Compound; Symmetry; Case; Functional; Remark; Result
Ru7B3; No. 186; r²SCAN geometry; r²SCAN + Boltzmann transport with a constant mean free path; this method missed its lab check; "ordinary Hall effect (OHE) coefficient in a weak a-axis magnetic field at 295 K (negative for electrons) 1.30 ×10⁻¹⁰ m³/C; weak-field ordinary Hall constant at 295 K for a c-axis field (positive if hole-like) 4.26 ×10⁻¹⁰ m³/C; 295 K ordinary Hall coeff. (low field, avg. over directions, − for electrons, + for holes) 2.29 ×10⁻¹⁰ m³/C"
Hf5Pd9P7; No. 38; r2SCAN-optimized geometry with lattice parameters a < c < b; LAK + Boltzmann transport with a constant mean free path; "the same calculation in r2SCAN missed its lab check; so anisotropic that a polycrystal's value can lie far from the mean"; "ordinary Hall effect (OHE) coefficient in a weak a-axis magnetic field at 295 K (negative for electrons) -6.66 ×10⁻¹⁰ m³/C; low-field Hall coefficient R_0 for H ∥ b at T = 295 K 2.86 ×10⁻¹⁰ m³/C; weak-field ordinary Hall constant at 295 K for a c-axis field (positive if hole-like) 21.3 ×10⁻¹⁰ m³/C; 295 K ordinary Hall coeff. (low field, avg. over directions, − for electrons, + for holes) 5.84 ×10⁻¹⁰ m³/C"
CoIn3; No. 136; r²SCAN geometry; r²SCAN + Boltzmann transport with a constant relaxation time; "this method missed its lab check on Hall coefficients for a constant mean free path; the mean Hall coefficient's sign depends on the scattering that is assumed"; "ordinary Hall effect (OHE) coefficient in a weak a-axis magnetic field at 295 K (negative for electrons) -0.001 ×10⁻¹⁰ m³/C; weak-field ordinary Hall constant at 295 K for a c-axis field (positive if hole-like) -13.4 ×10⁻¹⁰ m³/C; 295 K ordinary Hall coeff. (low field, avg. over directions, − for electrons, + for holes) -4.48 ×10⁻¹⁰ m³/C"
LuNi2Si2; No. 139; r²SCAN geometry; r²SCAN + Boltzmann transport with a constant relaxation time; this method missed its lab check on Hall coefficients for a constant mean free path; "ordinary Hall effect (OHE) coefficient in a weak a-axis magnetic field at 295 K (negative for electrons) 1.16 ×10⁻¹⁰ m³/C; weak-field ordinary Hall constant at 295 K for a c-axis field (positive if hole-like) -1.37 ×10⁻¹⁰ m³/C; 295 K ordinary Hall coeff. (low field, avg. over directions, − for electrons, + for holes) 0.318 ×10⁻¹⁰ m³/C"
MoAl4; Cm; r2SCAN structure, axes c < a < b; r²SCAN with spin–orbit coupling + Boltzmann transport with a constant mean free path; "the same calculation in r2SCAN missed its lab check; the mean Hall coefficient's sign depends on the scattering that is assumed; so anisotropic that a polycrystal's value can lie far from the mean"; 295 K ordinary Hall coeff. (low field, avg. over directions, − for electrons, + for holes) 5.66 ×10⁻¹⁰ m³/C
Sr5Sn3; No. 140; r²SCAN geometry; LAK + Boltzmann transport with a constant relaxation time; "the same calculation in r2SCAN missed its lab check on Hall coefficients for a constant mean free path; the structure isn't fully relaxed; its Fermi surface is small, so slight doping could change this greatly; a component's sign depends on the scattering that is assumed"; "ordinary Hall effect (OHE) coefficient in a weak a-axis magnetic field at 295 K (negative for electrons) -646 ×10⁻¹⁰ m³/C; weak-field ordinary Hall constant at 295 K for a c-axis field (positive if hole-like) -457 ×10⁻¹⁰ m³/C; 295 K ordinary Hall coeff. (low field, avg. over directions, − for electrons, + for holes) -583 ×10⁻¹⁰ m³/C"
Ba2NiSi3; No. 189; r²SCAN geometry; r²SCAN with spin–orbit coupling + Boltzmann transport with a constant relaxation time; "the same calculation in r2SCAN missed its lab check on Hall coefficients for a constant mean free path; the mean Hall coefficient's sign depends on the scattering that is assumed; so anisotropic that a polycrystal's value can lie far from the mean"; "ordinary Hall effect (OHE) coefficient in a weak a-axis magnetic field at 295 K (negative for electrons) 3.98 ×10⁻¹⁰ m³/C; weak-field ordinary Hall constant at 295 K for a c-axis field (positive if hole-like) 28.5 ×10⁻¹⁰ m³/C; 295 K ordinary Hall coeff. (low field, avg. over directions, − for electrons, + for holes) 12.2 ×10⁻¹⁰ m³/C"
Li2AgSn; No. 225; r²SCAN geometry; r²SCAN with spin–orbit coupling + Boltzmann transport with a constant mean free path; "the same calculation in r2SCAN missed its lab check; the lattice has imaginary phonons at 295 K in one or more functionals"; low-field Hall coefficient R_0 at T = 295 K 0.732 ×10⁻¹⁰ m³/C